{"compound": "orthorhombic Rb3PdO2", "space_group": "Pnnm, No. 58", "method": "r²SCAN", "maximum atomic magnetic moment μ_max [μB]": 0.46, "magnetisation μ_0M [T]": 0.00, "energy advantage of parallel spin alignment over the best alternative arrangement [meV per magnetic atom]": -1}
{"compound": "tetragonal ZnNiGeO4", "space_group": "P4_122, No. 91", "method": "r2SCAN+U", "maximum atomic magnetic moment μ_max [μB]": 1.68, "magnetisation μ_0M [T]": 0.00, "energy advantage of parallel spin alignment over the best alternative arrangement [meV per magnetic atom]": -3}
{"compound": "tetragonal Fe5Al4Si", "space_group": "P4/mmm, No. 123", "method": "r²SCAN", "maximum atomic magnetic moment μ_max [μB]": 2.56, "magnetisation μ_0M [T]": 0.26, "magnitude of the spin polarisation of the Fermi-level density of states [%]": 22, "energy advantage of parallel spin alignment over the best alternative arrangement [meV per magnetic atom]": -43}
{"compound": "hexagonal Tl3MnO4", "space_group": "P6_3, No. 173", "method": "r²SCAN", "remark": "the magnetic order is undecided", "maximum atomic magnetic moment μ_max [μB]": 1.45, "magnetisation μ_0M [T]": 0.14, "energy advantage of parallel spin alignment over the best alternative arrangement [meV per magnetic atom]": 0.0}
{"compound": "anti-Th3P4-type Pr4Bi3", "method": "r2SCAN+rVV10", "remark": "4f moments left out", "maximum atomic magnetic moment μ_max [μB]": 0.27, "magnetisation μ_0M [T]": 0.12, "magnitude of the spin polarisation of the Fermi-level density of states [%]": 17, "energy advantage of parallel spin alignment over the best alternative arrangement [meV per magnetic atom]": 8}
{"compound": "NiAs-type MnSe", "space_group": "P63/mmc", "method": "r²SCAN", "maximum atomic magnetic moment μ_max [μB]": 4.33, "magnetisation μ_0M [T]": 0.00, "energy advantage of parallel spin alignment over the best alternative arrangement [meV per magnetic atom]": -179}
{"compound": "orthorhombic ErMn2B6", "space_group": "Immm, No. 71", "method": "r²SCAN", "remark": "4f moments left out", "maximum atomic magnetic moment μ_max [μB]": 1.89, "magnetisation μ_0M [T]": 0.00, "magnitude of the spin polarisation of the Fermi-level density of states [%]": 0.00, "energy advantage of parallel spin alignment over the best alternative arrangement [meV per magnetic atom]": -132}
{"compound": "YCrB4", "space_group": "Pbam", "method": "r²SCAN", "maximum atomic magnetic moment μ_max [μB]": 1.66, "magnetisation μ_0M [T]": 0.00, "magnitude of the spin polarisation of the Fermi-level density of states [%]": 0.00, "energy advantage of parallel spin alignment over the best alternative arrangement [meV per magnetic atom]": -224}
{"compound": "cubic AcVO3", "space_group": "Pm-3m, No. 221", "method": "r²SCAN", "maximum atomic magnetic moment μ_max [μB]": 1.37, "magnetisation μ_0M [T]": 0.00, "magnitude of the spin polarisation of the Fermi-level density of states [%]": 0.00, "energy advantage of parallel spin alignment over the best alternative arrangement [meV per magnetic atom]": -85}
{"compound": "tetragonal HfMoO4", "space_group": "I4_1/amd, No. 141", "method": "r2SCAN+U", "maximum atomic magnetic moment μ_max [μB]": 1.31, "magnetisation μ_0M [T]": 0.37, "energy advantage of parallel spin alignment over the best alternative arrangement [meV per magnetic atom]": 2}
{"compound": "CrV2Te4", "space_group": "Cm", "method": "r²SCAN", "maximum atomic magnetic moment μ_max [μB]": 3.33, "magnetisation μ_0M [T]": 0.54, "magnitude of the spin polarisation of the Fermi-level density of states [%]": 95, "energy advantage of parallel spin alignment over the best alternative arrangement [meV per magnetic atom]": 22}
{"compound": "orthorhombic Sc5Cu2In4", "space_group": "Pbam, No. 55", "method": "r²SCAN", "remark": "the magnetic order is undecided", "maximum atomic magnetic moment μ_max [μB]": 0.18, "magnetisation μ_0M [T]": 0.01, "magnitude of the spin polarisation of the Fermi-level density of states [%]": 0.00, "energy advantage of parallel spin alignment over the best alternative arrangement [meV per magnetic atom]": 1}